{"compound": "LuInO₃", "space_group": "P6₃/mmc", "method": "PBE", "ΔEf [eV per atom]": -2.54}